Calculated properties

r2SCAN+SOC predicts that LaRhGa4Si2 (#123) has an energy of formation of -0.54 eV per atom. r2SCAN gives LiAuH2S2 (#6) an energy of formation of -0.39 eV per atom.